Hf2VS6 (R-3), P = 3 GPa; r2SCAN+rVV10 (remark: doubtful); D(E) averaged from about 0.2 eV below to about 0.2 eV above E_F 0.361 states/eV per atom
TiPt3Al5 (Imm2), uniaxially strained by +2% along [100]; WC; D(E) averaged from about 0.2 eV below to about 0.2 eV above E_F 0.582 states/eV per atom
HfSn2 (Cmcm); MS2; D(E) averaged from about 0.2 eV below to about 0.2 eV above E_F 0.350 states/eV per atom
hexagonal chromium heminitride, P = 4 GPa; DFT-PBEsol; D(E) averaged from about 0.2 eV below to about 0.2 eV above E_F 1.016 states/eV per atom